{"formula": "tetragonal BaTiO3", "sg": "P4mm", "case": "Ag on Ti's site", "xc": "DD-RSH-CAM", "remark": "the perfect host is probably unstable at 0 K; this charge state isn't settled", "distance between Ag and its nearest neighbor O in the -2 charge state [angstrom]": 2.14, "off-centre displacement of the Ag atom at charge -2 [angstrom]": 0.13, "distance between Ag and its nearest neighbor O in the -3 charge state [angstrom]": 2.26, "off-centre displacement of the Ag atom at charge -3 [angstrom]": 0.03}
{"formula": "paratellurite (O2Te)", "case": "silver interstitial (Ag_i)", "xc": "r2SCAN", "distance between Ag and its nearest neighbor O in the +3 charge state [angstrom]": 1.98, "distance between Ag and its nearest neighbor O in the +2 charge state [angstrom]": 2.07, "distance between Ag and its nearest neighbor O in the +1 charge state [angstrom]": 2.26, "distance between Ag and its nearest neighbor O in the -1 charge state [angstrom]": 2.21}
{"formula": "ordered Hf0.5Zr0.5O2", "sg": "P-1", "case": "silver on the hafnium site (AgHf), alloy with an ordered atomic arrangement", "xc": "r2SCAN", "distance between Ag and its nearest neighbor O in the +1 charge state [angstrom]": 1.98, "off-centre displacement of the Ag atom at charge +1 [angstrom]": 0.62, "distance between Ag and its nearest neighbor O in the -3 charge state [angstrom]": 2.25, "off-centre displacement of the Ag atom at charge -3 [angstrom]": 0.11}